First-principles data

formula	space group	system	theory	remark	result
amorphous InGaZnO4 of low density (5.24 g/cm³)	-	In atom (with a share of the trapped electrons; neighbours O at 2.06 and 2.15 Å; H at 1.89 Å; nearest metal In at 2.76 Å; 1.55 Å from the defect) at an O vacancy holding one H (charge -1; as H on metal; the missing O was bonded to 2 In and 2 Zn; nearest metals In at 1.5 Å, In at 2.1 Å, Zn at 2.5 Å, Zn at 2.6 Å and Ga at 3.9 Å)	LAK ΔSCF on r²SCAN geometries	not checked against measurements; a learned potential made the glass; metals trap two of the electrons, and in HSE06 such forms are almost never as stable as charge +1; without the cell's charged background, about 0.2 eV higher per unit of positive charge	In 3d chemical shift in binding energy, referenced to the average of all In sites in the defect-free film 0.33 eV
the first intermediate in the aqueous cleavage of the Si-Si bond of SiH2(OH)-Si(OH)3 (a cluster model of silicon) by HF	-	3 further explicit waters, etchant at 1 mol/L, associative path; at this point: adduct	B3LYP-D4/C-PCM	-	Si-Si bond distance (bond to the leaving group) 2.348 Å; silicon–fluorine distance in the new bond 2.036 Å; angle of the new bond relative to the bond to the leaving group 87 degrees
gas-phase dissociative electron attachment e⁻ + Rh(MeCp)(CO) → Rh(CO)⁻ + MeCp	-	-	B2GP-PLYP-D3(BJ)//ωB97X-D3(BJ)	not checked against measurements; a ground state's spin is unsure	minimum energy thermochemically required for the reaction at 0 K 1.64 eV
α-Al$_{2}$O$_{3}$	-	($\mathrm{Mg_{Al}}$–$\mathrm{H_{i}}$) defect complex, charge +1, spin 1/2, about C1 symmetry, nucleus: Al with 6 O at 1.85 to 1.95 Å, 1.92 Å from the atom with the most spin	PBEsol on HSE06 geometries	this charge is never the stable one	²⁷Al quadrupolar coupling constant 2.75 MHz; site spin magnetisation (Voronoi-cell integration) -0.003 electrons
one-electron reduction of [VOF$_{2}$(H$_{2}$O)$_{3}$]⁺ to [VOF$_{2}$(H$_{2}$O)$_{3}$] in aqueous solution	-	-	LC-ωPBE-D3(BJ)/SMD//B3LYP-D4 with no outer waters and a literature proton hydration energy	the same calculation in ωB97M-V/SMD missed its lab check; the method's mean absolute error on like measurements is 0.44 V	standard-state reduction potential referenced to SHE 1.67 V
F_O defect at a head-to-tail 90° (101) domain wall in tetragonal PbTiO$_{3}$	-	q = +1, defect site (0.5, 0, 0.5) in the nonpolar parent cell, 89 Å² of wall per defect	r²SCAN+rVV10	-	shortest bond length of F at its most favorable position at the domain wall 2.09 Å; Q$_{B}$(F), lowest-energy site at the wall -0.81 e; shortest bond length of F in the energetically favored domain 2.09 Å; Bader partial charge of the fluorine atom in its preferred domain -0.81 e
the gas-phase oxidative addition Ir(MeCp) + HI → IrH(MeCp)I	-	-	ωB97M-V//ωB97X-D3(BJ)	this method missed its lab check on transition metals' reaction enthalpies; strong spin-orbit coupling is left out	enthalpy of reaction at 298 K -376.0 kJ/mol; ΔG$_{r}$ at 1 bar and 100 °C -315.4 kJ/mol; ΔG$_{r}$ at 1 bar and 200 °C -298.7 kJ/mol; ΔG$_{r}$ at 1 bar and 300 °C -281.9 kJ/mol; ΔG$_{r}$ at 1 bar and 400 °C -265.2 kJ/mol
amorphous In-Zn oxide (In:Zn = 1:5)	-	Zn atom (with a share of the trapped electrons; neighbours O at 1.95 and 2.03 Å; H at 1.78 Å; nearest metal Zn at 2.42 Å; 1.78 Å from the defect) at an O vacancy holding one H (charge -1; as H on metal; the missing O was bonded to 4 Zn; nearest metals Zn at 1.8 Å, Zn at 1.9 Å, Zn at 2.2 Å, Zn at 2.8 Å and Zn at 3.4 Å)	r2SCAN meta-GGA	such values missed their lab check; a learned potential made the glass; it may ionize in a larger cell; metals trap two of the electrons, and in HSE06 such forms are almost never as stable as charge +1	⁶⁷Zn NQCC (C_Q) 31.3 MHz; quadrupolar asymmetry parameter η$_{Q}$ 0.49
bare (100) face of TiN	-	reaction MoOCl4 → MoOCl3* + Cl* at a full inhibitor layer of acetylacetone (enol) (bound by Hacac → C5H7O2* + ½ H2; 3.4 per nm²), less one molecule per cell,, 1.78 nm² periodic slab model	r²SCAN+rVV10	not checked against measurements; its electronic state is in doubt	reaction energy before product desorption, relative to the separated reactants -3.37 eV
Si(110), with one H on each top Si atom	-	etch step (*Si)(*SiH)2SiH + H2O(g) + H2O(g) → (*Si)(*SiH)SiH(OH) + *SiH2 + H2O(g) (H2O breaking the Si-Si chain bond, with a second H2O as the proton's relay), 1.25 nm² cell	rev-vdW-DF2//r²SCAN+rVV10	r2SCAN+rVV10 missed its lab check on barriers; a lower path may exist	ΔE‡ relative to the adsorbed reactants 1.87 eV; barrier height relative to the separated reactants 1.38 eV; backward activation energy E$_{a}$,b (adsorbed products as reference) 1.44 eV
wurtzite Ga$_{0.75}$Sc$_{0.25}$N alloyed with La at 2.08% of the cation sites	-	σ = 0, single SQS configuration, Ga$_{35}$Sc$_{12}$LaN$_{48}$	r²SCAN+rVV10	not checked against measurements	longitudinal bulk acoustic wave velocity along the c axis, open circuit 7.24 km/s
zinc-blende GaSb	F-43m	Zr on Ga's site, in the growth that favours it most, with chemical potentials relative to the elements of -1.74 eV for Zr and -0.29 eV for Ga	r²SCAN+rVV10 with HSE06 band edges	an unsure finite-size correction; not checked against measurements	E$_{form}$ at the VBM (q = +1) 2.35 eV; E$_{form}$ at the VBM (q = 0) 2.74 eV; E$_{form}$ at the VBM (q = -1) 3.45 eV; formation energy with the Fermi level at midgap 2.74 eV